Ru₂Al₃ [I4/mmm], K diffusing by the vacancy mechanism, on Ru's site, paired with a vacancy of Ru / r2SCAN (remark: not checked against measurements; activation energies built on it missed their lab check) / barrier to migration parallel to the (001) plane: 4.35 eV / upper bound on the migration barrier for three-dimensional diffusion: 8.22 eV / E_saddle,max (solute hops) − E_min (solute–vacancy pair): 4.35 eV
F interstitial near the amorphous HfO₂/amorphous InGaZn₄O₇ interface, 0.4 Å into the amorphous InGaZn4O7 from interface 2, bonded to 2 Hf at charge +1, bonded to 1 Hf at charge -1, Fermi level at the VBM of amorphous InGaZn4O7, against F2 molecules / r2SCAN (remark: one site in one model; includes a wider rearrangement of the stack; the defect moves or rebonds away from this site; not checked against measurements) / formation energy, charge state +1: -2.42 eV
baddeleyite-type hafnium oxide, S_O–Si_Hf, charge +1, spin 1/2, on the O site with 4 Hf at a mean 2.20 Å, about C1 symmetry, nucleus: S with 1 Si at 2.18 Å, 1 O at 2.35 Å and 3 Hf at 2.57 to 2.76 Å, part of the defect and with the most spin / PBEsol on HSE06 geometries (remark: this charge is never the stable one; the sign means little, as η is near 1) / ³³S nuclear quadrupole coupling constant: -23.2 MHz
gas-phase reaction between Al(C₂H₅)₃ and atomic H yielding Al(C₂H₄)(C₂H₅)₂ and H₂ by abstraction / transition-state theory with Eckart tunneling on r2SCAN-D4//ωB97X-D3(BJ) / log₁₀ of the rate coefficient in cm³ molecule⁻¹ s⁻¹ at 100 °C in the high-pressure limit: -8.7 / log₁₀ of the rate coefficient in cm³ molecule⁻¹ s⁻¹ at 200 °C in the high-pressure limit: -8.7 / log₁₀ of the rate coefficient in cm³ molecule⁻¹ s⁻¹ at 300 °C in the high-pressure limit: -8.8 / log₁₀ of the rate coefficient in cm³ molecule⁻¹ s⁻¹ at 400 °C in the high-pressure limit: -8.9